Q: What does HSE06 hybrid DFT give for B incorporated on the Si sublattice complexed with B incorporated on the Si sublattice in β-silicon nitride (charge -1, spin 1/2, about Cs symmetry, nucleus: N with 1 B at 1.60 Å and 2 Si at 1.73 Å, 2.7 Å from the atom with the most spin, mean of 2 alike)?
A: The smallest-magnitude principal value of the ¹⁴N hyperfine tensor is 2.01 MHz, the nitrogen-14 hyperfine interaction tensor eigenvalue with the middle absolute value is 2.06 MHz, the ¹⁴N hyperfine A-tensor eigenvalue with the largest absolute value is 5.06 MHz and the core-polarization correction to the ¹⁴N Fermi-contact hyperfine coupling is -0.78 MHz.